formula & space group & case & functional & remark & result \\
\hline
diamond-cubic germanium & - & Cu_Ge, at the measured lattice, charge -1, spin 1, about C3v symmetry, nucleus: Ge with 4 Ge at 2.44 to 2.45 Å, 3.96 Å from the atom with the most spin, mean of 3 alike & HSE06 & the ground state is unsure; probably depends on the cell's size; sensitive to the k-mesh & net spin on the atom (in its Voronoi cell) 0.018 electrons; net s spin on the atom (in its PAW sphere) 0.001 electrons; net p spin on the atom (in its PAW sphere) 0.011 electrons \\
amorphous multicomponent oxide with In, Ga and Zn cations in a mole ratio of 2:3:1 & - & O atom (bonded to 1 In and 2 Ga; 3.41 Å from the defect) at an O vacancy (charge 0; the missing O was bonded to 1 In, 2 Ga and 1 Zn; nearest metals In at 1.6 Å, Ga at 1.7 Å, Ga at 2.3 Å, Zn at 2.8 Å and Ga at 3.4 Å) & r2SCAN & such values missed their lab check; a learned potential made the glass & quadrupole coupling C_Q of ¹⁷O 4.84 MHz; field-gradient asymmetry η 0.63 \\
polar Pca2₁ Hf0.5Zr0.5O2 with cation-site fractions of 9.38% Y and 9.38% V & - & zero stress, one Hf13Zr13Y3V3O64 SQS supercell, best unconstrained minimum-energy path found for switching 32 f.u. & r2SCAN & not checked against measurements; the polar phase is strongly distorted; the path passes a structure below both polar states & switching barrier 15.3 meV per formula unit \\
Ruddlesden-Popper Ba4Ti3O10 & - & stress-free, space group Fmm2 & r2SCAN+rVV10 & not checked against measurements & mean bond length of Ba 2.808 Å; shortest bond of Ba 2.732 Å; effective coordination number of Ba 10.4; largest displacement of Ba from its ideal site 0.09 Å; mean bond length of Ti 1.967 Å; shortest bond of Ti 1.872 Å \\
V_Si near the interface of SiO2 on the 4H polytype of SiC, (11-20) face & - & 6.8 Å inside the 4H-SiC as measured from interface 1, site with 4 bonds to C & HSE06 & one site in one model; the defect moves or rebonds away from this site; this method missed its lab check & isotropic C-13 hyperfine coupling of the atom with the most spin (charge state 0) 63.2 MHz \\
N substituting for O, with F added, near the a-SiO2/a-InGaZnO4 interface & - & a-InGaZnO4 side of interface 1, d = 6.5 Å & HSE06 & one site in one model; a metastable level; the glass itself may hold the carrier; its depth differs with its charge; this method missed its lab check & transition level above valence band of amorphous InGaZnO4 (-1/-2) 1.63 eV \\
bilayer of GaSe-type In2SeTe (Se-In-In-Te from the bottom) in AbbA CbbC stacking & - & sites labeled bottom to top, uppercase for anions and lowercase for cations & optB86b-vdW & not checked against measurements; sensitive to the choice of valence shells & energy relative to AbbA BaaB stacking -11.07 meV per unit cell; interlayer spacing between the facing atomic planes 3.035 Å \\
rutile titanium dioxide & P4_2/mnm & Zn_Ti, spin state with total moment 0 μB for defect charge 0 and 1 μB for defect charge -1, metastable form of the defect at charge -1 & HISS & one charge is never the lowest (negative U); depends on the cell's size; the host also self-traps holes; such values missed their lab check & emission width at 0 K (hole capture at charge -1) 0.66 eV \\
amorphous Ga-Zn oxide (Ga:Zn = 2:1) & - & Zn atom (bonded to 4 O; 3.74 Å from the defect) at interstitial H (charge +1; as a hydroxyl; nearest metals Ga at 2.4 Å, Zn at 2.5 Å, Ga at 2.6 Å, Ga at 3.0 Å and Ga at 3.1 Å) & LAK on r2SCAN geometries & such values missed their lab check; a learned potential made the glass; the sign means little, as η is near 1 & quadrupole coupling C_Q of ⁶⁷Zn 10.7 MHz \\
α-cristobalite-type SiO2(101) with a surface chlorine concentration of 4.9 × 10¹⁸ atoms m⁻² & - & C atom (in CH3; bonded to 3 H, and to Si of the surface) of reacted GaMe3 (split into C2H6ClGa (with Cl from the slab, with no bond to the surface) and CH3 (on Si)), areal coverage of 0.61 per square nanometer & r2SCAN ΔSCF on r2SCAN+rVV10 geometries & not checked against measurements; other products may be lower & core-level C 1s binding-energy shift (relative to C bonded to 3 H and Ga in gaseous GaMe3) 0.06 eV; initial-state part of the C 1s shift (relative to C bonded to 3 H and Ga in gaseous GaMe3) 0.70 eV; final-state (screening) part of the C 1s shift (relative to C bonded to 3 H and Ga in gaseous GaMe3) -0.64 eV \\
monoclinic hafnia & P2_1/c & nearest-neighbor C_O–Si_Hf pair, charge -1, spin 1/2, on the O site with 4 Hf at a mean 2.20 Å, about C1 symmetry, nucleus: Hf with 6 O at 2.05 to 2.30 Å and 1 C at 2.51 Å, 2.51 Å from the atom with the most spin & r2SCAN on HSE06 geometries & this charge is never the stable one & net spin on the atom (in its Voronoi cell) 0.017 electrons \\
the gas-phase dissociation WCl5(OtBu) → WCl4(OtBu) + Cl & - & - & B2GP-PLYP-D3(BJ)//ωB97X-D3(BJ) & not checked against measurements & bond dissociation energy at 0 K 2.51 eV \\
freestanding (001)-oriented antipolar Pbca Hf0.5Zr0.5O2 thin film with a thickness of 6 cation layers & - & hkl for a, b, c = 10.0, 5.2, 5.1 Å, Hf and Zr on alternating planes, no adsorbates, 1 Sr_Hf and 1 V_O in each 53 Å² surface cell, dopants in the first subsurface cation layer & r2SCAN+rVV10 & not checked against measurements; includes a lasting rearrangement of the host & mean change on doping in the bond vectors of cation layer 1 (counted from the face near the dopants) 0.83 Å; mean change on doping in the bond vectors of cation layer 2 (counted from the face near the dopants) 0.77 Å; mean change on doping in the bond vectors of cation layer 3 (counted from the face near the dopants) 0.32 Å; mean change on doping in the bond vectors of cation layer 4 (counted from the face near the dopants) 0.06 Å; mean change on doping in the bond vectors of cation layer 5 (counted from the face near the dopants) 0.02 Å; mean change on doping in the bond vectors of cation layer 6 (counted from the face near the dopants) 0.02 Å \\
α-aluminum oxide & - & Te_O, spin state with total moment 0 μB for defect charge +2 and 1 μB for defect charge +1 & DD-r2SCAN & such barriers missed their lab check, and real ones can be far lower & Marcus capture barrier (electron capture at charge +2) 1.84 eV; classical capture barrier from the configuration-coordinate curves (hole capture at charge +1) 1.49 eV; Marcus capture barrier (hole capture at charge +1) 0.87 eV \\
amorphous In-Ga-Zn oxide (In:Ga:Zn = 1:1:4) & - & O atom (bonded to 1 Ga and 2 Zn; 3.04 Å from the defect) at an O vacancy (charge +2; the missing O was bonded to 1 In and 2 Zn; nearest metals Zn at 1.9 Å, Zn at 2.2 Å, Zn at 2.6 Å, In at 3.0 Å and In at 3.4 Å) & r2SCAN & not checked against measurements; a learned potential made the glass; without the cell's charged background, about 0.2 eV higher per unit of positive charge; with the core hole its sign may differ & initial-state O 1s binding-energy shift (relative to its element's mean in the defect-free film) -0.62 eV; initial-state O 1s binding-energy shift (relative to the same atom without the defect) -0.14 eV \\
hafnium & P6_3/mmc & Sc impurity & PBEsol on r2SCAN geometries & the same calculation in r2SCAN missed its lab check on differences between solutes & equilibrium activation energy of diffusion by vacancies, from its most stable site 3.30 eV \\